Calculated properties

1. aqueous cleavage of the Si-O bond of Si(OCH3)2(CH=CH2)-OCH3 by OH⁻, 3 further explicit waters, etchant at 1 mol/L, associative path: ωB97M-V/C-PCM//B3LYP-D4 (remark: this method missed its lab check) G_rel of the reactant complex (RC) at 25 °C, with the infinitely separated reactants set to zero 38.3 kJ/mol, Gibbs energy of activation Δ‡G for TS1 measured from the isolated reactants (formation of the Si-O bond, 25 °C) 74.2 kJ/mol, G(adduct intermediate) − G(separated reactants) at 25 °C 24.5 kJ/mol, free-energy change from the separated reactants to the second transition state (Si–O bond scission accompanied by hydrogen transfer) at 25 °C 46.4 kJ/mol, relative free energy of the product complex (PC) at 25 °C, with the sum of the isolated reactants set to zero -13.6 kJ/mol
2. hawleyite (cadmium(II) sulfide), substitutional Al on the Cd site, in the growth that favours it most, with chemical potentials relative to the elements of -0.84 eV for Al and 0 eV for Cd: r2SCAN with HSE06 band edges (remark: not checked against measurements) defect formation energy ΔH_D,q (q = +1, E_F = E_V) -1.78 eV, formation energy with the Fermi level at midgap -0.72 eV
3. dissociation of adsorbed TiBr into adsorbed Ti and adsorbed Br on N/Ti-terminated TiN(100): harmonic transition-state theory on rev-vdW-DF2 (remark: this method missed its lab check on barriers) decadic logarithm of the forward rate coefficient in s⁻¹ at 200 °C 2.1, decadic logarithm of the forward rate coefficient in s⁻¹ at 300 °C 3.9, decadic logarithm of the forward rate coefficient in s⁻¹ at 400 °C 5.2, log10 of the reverse rate constant in s⁻¹ at 300 °C, per site at unit coverages 12.8
4. non-crystalline Si4O5N2, one Ar atom: transition-state theory on rev-vdW-DF2 on r2SCAN+rVV10 geometries (remark: not checked against measurements; a learned potential made the glass; uncertain by an order of magnitude or more; a real film may be far more permeable) log10 of the permeability coefficient in mol/(m·s·Pa) at infinite dilution and 25 °C, median over 5 simulation cells -50.7, log10 of the permeability coefficient in mol/(m·s·Pa) at infinite dilution and 200 °C, median over 5 simulation cells -37.1, log10 of the permeability coefficient in mol/(m·s·Pa) at infinite dilution and 400 °C, median over 5 simulation cells -30.2, log10 of the permeability coefficient in mol/(m·s·Pa) at infinite dilution and 900 °C, median over 5 simulation cells -23.2
5. one Hf atom on free-standing monolayer 1H-WSe2 with two Se vacancies, one in each face and as close as they can be, where it lands: r2SCAN+rVV10 (remark: this method missed its lab check) d_⊥ from the sheet mid-plane 1.98 Å
6. one Ag atom on free-standing monolayer 1H-TaS2 with one S vacancy in the upper face, where it lands from above: rev-vdW-DF2 QTAIM charge of Ag -0.11 e, Hirshfeld magnetic moment of Ag 0.00 μB, N↑ − N↓ 0 μB, r_min(Ag–Ta) 2.86 Å
7. gaseous GeMeI2, name: diiodo(methyl)germanium: binary-encounter-Bethe (BEB) theory on Hartree-Fock orbitals with an ωB97M-V threshold (remark: not checked against measurements) peak electron-impact total ionization cross section (TICS) 16.8 Å², electron energy at the peak of the ionisation cross section 56 eV
8. amorphous Al2O3 with 7.2 OH per nm², reaction Mo(C6H6)2 → Mo(C6H6)* + C6H6 at a full inhibitor layer of acetylacetone (enol) (bound by Hacac + OH* → C5H7O2* + H2O; 3.6 per nm²), 1.11 nm² cell, gas at 10 Pa: transition-state theory on rev-vdW-DF2//r2SCAN+rVV10 (remark: not checked against measurements; a higher saddle may lie on the way; from a constrained structure, not a true saddle; one patch of a glass that a learned potential made; the slab has a lower form; with estimated vibrations) decadic logarithm of the rate coefficient in s⁻¹ for reaction out of the adsorbed state at 250 °C -31.7
9. Si(100)-(2×1), with one OH and one H on each dimer, and every OH on the same side of the row versus amorphous HfO2 with 6.7 OH per nm², initial uptake of MoO2Cl2 after the inhibitor (dimethylamino)trimethylsilane (100 Pa; a layer with a one-molecule gap in each cell wherever it stays), precursor at 10 Pa: transition-state theory on rev-vdW-DF2//r2SCAN+rVV10 (no better than guessing on published processes) (remark: this method missed its lab check on sticking probabilities; first steps on ideal surfaces, not a film's selectivity; one patch of a glass that a learned potential made; this approach missed its lab check on selectivity; uptake on hydroxylated Si is rough) log10 of the uptake rate on hydroxylated Si over that on HfO2 (250 °C) -6.0
10. hexagonal La2O3 (P-3m1), Si on La's site next to interstitial H, in its lowest form at each charge: r²SCAN (remark: not checked against measurements) relaxation volume in charge state -2 with the Fermi level at the valence band maximum 6.5 Å^3, relaxation volume ΔV_rel of the -2 charge state, Fermi energy at the conduction band edge 5.9 Å^3, ∂E^f/∂ε_biax, (001) plane, tensile ε > 0, q = -2, E_F = VBM -123 meV/%, strain sensitivity of the defect formation energy under [100] uniaxial tensile stress, signed minimum over orientations (q = -2, Fermi level at VBM) -44 meV/%, strain coefficient of the formation energy (tension positive) for uniaxial loading along [100] with free lateral relaxation, most positive over orientations, charge -2, Fermi level at E_V -10 meV/%
11. elemental tantalum (Im-3m, #229), interstitial O (O(i)) diffusion, path: the lowest for long-range travel: PBEsol (remark: this method missed its lab check) activation energy for migration under hydrostatic strain, volume change -1.5% 1.082 eV, activation energy for migration under hydrostatic strain, volume change +1.5% 0.972 eV, lowest migration barrier over all orientations under -2% biaxial strain in the (110) plane 1.114 eV, lowest migration barrier over all orientations under +2% biaxial strain in the (110) plane 1.021 eV, activation energy for migration in the most favorable orientation, uniaxially stressed along [100] to -1% strain 1.048 eV, activation energy for migration in the most favorable orientation, uniaxially stressed along [100] to +1% strain 1.084 eV
12. Cu (fcc) sigma-9 (221)[1-10] symmetric tilt boundary containing Al, substituting on the most open Cu site, one solute atom per 0.77 nm²: r²SCAN (remark: this method missed its lab check) E_seg relative to a substitutional site in bulk Cu (negative if bound) 0.04 eV
13. gas-phase reaction SbH2(OSiMe3) → SbH + SiMe3(OH): transition-state theory on ωB97M-V//PBE0-D3(BJ) (remark: not checked against measurements; the products need a change of spin) base-10 logarithm of the high-pressure limiting rate constant (in s⁻¹) at 200 °C -9.8, base-10 logarithm of the high-pressure limiting rate constant (in s⁻¹) at 300 °C -5.7, base-10 logarithm of the high-pressure limiting rate constant (in s⁻¹) at 400 °C -2.9
14. *CHNH2 → *CNH2 + *H on the Al/Rh-terminated RhAl(110) facet: optB88-vdW//rev-vdW-DF2 (remark: the same calculation in rev-vdW-DF2 missed its lab check) forward activation barrier from the adsorbed reactant 0.79 eV
15. short-circuited LaNiO3(001)/HfO2(001)/LaNiO3(001) capacitor with a polar Pca2_1 film and NiO2-terminated electrodes, 8 cation planes thick, cubic perovskite LaNiO3 strained to fit the film, abrupt single-domain model, polarization counted from cubic fluorite, planes counted from the interface that the polarization points away from: r2SCAN+rVV10 (remark: not checked against measurements; the electrode is strained by up to 6.6%; an electrode reconstructed) DOS(E_F) of cation plane 1 0.020 per eV per cation, DOS(E_F) of cation plane 2 0.0094 per eV per cation, DOS(E_F) of cation plane 3 0.0056 per eV per cation, DOS(E_F) of cation plane 4 0.0016 per eV per cation, DOS(E_F) of cation plane 5 0.00072 per eV per cation, DOS(E_F) of cation plane 6 0.00063 per eV per cation
16. dissociation of adsorbed SiClCH3 into adsorbed SiCH3 and Cl on Co(0001): rev-vdW-DF2 length of the breaking Si-Cl bond in the transition state 2.45 Å, imaginary frequency of the transition state (magnitude, rigid slab) 74 1/cm, Bader charge on the adsorbate in the transition state (net) 0.07 e, ZPE(TS) − ZPE(reactant state) -0.01 eV